Computed values

Formula & Symmetry & Method & Result \\
\hline
robinsonite (Pb4Sb6S13) & - & r2SCAN+rVV10 & S 3p PDOS per atom integrated over occupied states 4.6; S 3p-band center vs. VBM (occupied states) -2.55 eV \\
Ba2Pd6SnSb & C2/m & r2SCAN meta-GGA & Sn 5p PDOS per atom integrated over occupied states 2.9; DOS-weighted average of E − E_F over occupied Sn 5p states -2.86 eV; Sb 5s PDOS per atom integrated over occupied states 1.6; DOS-weighted average of E − E_F over occupied Sb 5s states -10.10 eV; Sb 5p PDOS per atom integrated over occupied states 3.8; DOS-weighted average of E − E_F over occupied Sb 5p states -3.29 eV \\
Tl2Ac2Ti3O10 & I4/mmm & r2SCAN+rVV10 & Tl 6s PDOS per atom integrated over occupied states 1.8; Tl 6s-band center vs. VBM (occupied states) -3.27 eV; Tl 6p PDOS per atom integrated over occupied states 0.6; Tl 6p-band center vs. VBM (occupied states) -3.40 eV; Ac 6d PDOS per atom integrated over occupied states 1.0; Ac 6d-band center vs. VBM (occupied states) -3.26 eV \\
C15H12BrNO & P21 & r2SCAN+rVV10 & C 2p PDOS per atom integrated over occupied states 2.7; C 2p-band center vs. VBM (occupied states) -5.17 eV; H 1s PDOS per atom integrated over occupied states 0.7; H 1s-band center vs. VBM (occupied states) -6.43 eV; O 2p PDOS per atom integrated over occupied states 4.6; O 2p-band center vs. VBM (occupied states) -3.37 eV \\
LaCu2SbAs & P4/nmm & r2SCAN meta-GGA & La 5d PDOS per atom integrated over occupied states 2.1; DOS-weighted average of E − E_F over occupied La 5d states -3.47 eV; La 4f PDOS per atom integrated over occupied states 0.2; DOS-weighted average of E − E_F over occupied La 4f states -1.83 eV; Cu 3d PDOS per atom integrated over occupied states 9.7; DOS-weighted average of E − E_F over occupied Cu 3d states -3.61 eV \\
C6H16N2O6P2Pb & C2/c & r2SCAN+rVV10 & N 2p PDOS per atom integrated over occupied states 3.2; N 2p-band center vs. VBM (occupied states) -4.35 eV; H 1s PDOS per atom integrated over occupied states 0.6; H 1s-band center vs. VBM (occupied states) -5.47 eV; Pb 6s PDOS per atom integrated over occupied states 1.9; Pb 6s-band center vs. VBM (occupied states) -5.48 eV \\
RbHS3 & P21 & r2SCAN+rVV10 & Rb 4p PDOS per atom integrated over occupied states 6.0; Rb 4p-band center vs. VBM (occupied states) -10.80 eV; H 1s PDOS per atom integrated over occupied states 0.7; H 1s-band center vs. VBM (occupied states) -6.36 eV; S 3p PDOS per atom integrated over occupied states 4.4; S 3p-band center vs. VBM (occupied states) -3.41 eV \\
C13H16O2 & P-1 & r2SCAN+rVV10 & C 2p PDOS per atom integrated over occupied states 2.8; C 2p-band center vs. VBM (occupied states) -5.48 eV; H 1s PDOS per atom integrated over occupied states 0.7; H 1s-band center vs. VBM (occupied states) -5.85 eV; O 2p PDOS per atom integrated over occupied states 4.5; O 2p-band center vs. VBM (occupied states) -4.88 eV \\
Pt2Cu5 & C2/m & r2SCAN meta-GGA & Pt 5d PDOS per atom integrated over occupied states 9.2; DOS-weighted average of E − E_F over occupied Pt 5d states -3.24 eV; Cu 3d PDOS per atom integrated over occupied states 9.8; DOS-weighted average of E − E_F over occupied Cu 3d states -2.72 eV \\
Ti4GaAl & P4/mmm & r2SCAN meta-GGA & Al 3p PDOS per atom integrated over occupied states 2.6; DOS-weighted average of E − E_F over occupied Al 3p states -2.72 eV \\
Sc2Ge & P4/nmm & r2SCAN meta-GGA & Sc 3d PDOS per atom integrated over occupied states 1.8; DOS-weighted average of E − E_F over occupied Sc 3d states -1.46 eV; Ge 4s PDOS per atom integrated over occupied states 1.4; DOS-weighted average of E − E_F over occupied Ge 4s states -8.52 eV; Ge 4p PDOS per atom integrated over occupied states 3.5; DOS-weighted average of E − E_F over occupied Ge 4p states -2.31 eV \\
Sr2Pd6GaSi & C2/m & r2SCAN meta-GGA & Si 3p PDOS per atom integrated over occupied states 2.9; DOS-weighted average of E − E_F over occupied Si 3p states -3.60 eV \\
BaGa2(P2O7)2 & P-1 & r2SCAN meta-GGA & P 3p PDOS per atom integrated over occupied states 1.1; P 3p-band center vs. VBM (occupied states) -5.21 eV; O 2p PDOS per atom integrated over occupied states 5.0; O 2p-band center vs. VBM (occupied states) -2.71 eV \\
PbTiV2O8 & Cc & r2SCAN meta-GGA & V 3d PDOS per atom integrated over occupied states 2.9; V 3d-band center vs. VBM (occupied states) -3.22 eV; O 2p PDOS per atom integrated over occupied states 4.8; O 2p-band center vs. VBM (occupied states) -2.30 eV \\
orthorhombic K2Co2(SO4)3 & - & r2SCAN+U & O 2p PDOS per atom integrated over occupied states 5.0; O 2p-band center vs. VBM (occupied states) -3.54 eV \\
Cu7Au3Ga4 & C2/m & r2SCAN meta-GGA & Ga 4p PDOS per atom integrated over occupied states 2.6; DOS-weighted average of E − E_F over occupied Ga 4p states -4.03 eV \\
NaLa(CO3)2 & Pmc21 & r2SCAN meta-GGA & O 2p PDOS per atom integrated over occupied states 4.7; O 2p-band center vs. VBM (occupied states) -3.07 eV \\
Sr2Rh5Cu5 & Pmmm & r2SCAN meta-GGA & Rh 4d PDOS per atom integrated over occupied states 8.5; DOS-weighted average of E − E_F over occupied Rh 4d states -2.17 eV; Cu 3d PDOS per atom integrated over occupied states 9.7; DOS-weighted average of E − E_F over occupied Cu 3d states -2.75 eV \\
Bi2In4S9 & P21/m & r2SCAN+rVV10 & Bi 6s PDOS per atom integrated over occupied states 1.9; Bi 6s-band center vs. VBM (occupied states) -9.78 eV; Bi 6p PDOS per atom integrated over occupied states 2.2; In 5s PDOS per atom integrated over occupied states 0.9; In 5s-band center vs. VBM (occupied states) -5.90 eV; In 5p PDOS per atom integrated over occupied states 1.5 \\
CaSb & P-62m & r2SCAN+rVV10 & Sb 5s PDOS per atom integrated over occupied states 1.8; DOS-weighted average of E − E_F over occupied Sb 5s states -8.95 eV; Sb 5p PDOS per atom integrated over occupied states 4.4; DOS-weighted average of E − E_F over occupied Sb 5p states -2.04 eV \\
SrAgScSe3 & P21/m & r2SCAN meta-GGA & Ag 4d PDOS per atom integrated over occupied states 9.8; Ag 4d-band center vs. VBM (occupied states) -4.24 eV; Sc 3d PDOS per atom integrated over occupied states 1.6; Se 4p PDOS per atom integrated over occupied states 5.0; Se 4p-band center vs. VBM (occupied states) -2.58 eV \\
La3Pt2Au4 & C2/m & r2SCAN meta-GGA & Au 5d PDOS per atom integrated over occupied states 9.6; DOS-weighted average of E − E_F over occupied Au 5d states -4.69 eV \\
Ba3ZnTiWO9 & P63mc & r2SCAN meta-GGA & W 5d PDOS per atom integrated over occupied states 3.1; W 5d-band center vs. VBM (occupied states) -4.24 eV; O 2p PDOS per atom integrated over occupied states 5.1; O 2p-band center vs. VBM (occupied states) -2.00 eV \\
EuAt2·2H2O & C2/c & r2SCAN meta-GGA & H 1s PDOS per atom integrated over occupied states 0.4; H 1s-band center vs. VBM (occupied states) -10.58 eV; At 6p PDOS per atom integrated over occupied states 5.4; At 6p-band center vs. VBM (occupied states) -3.13 eV \\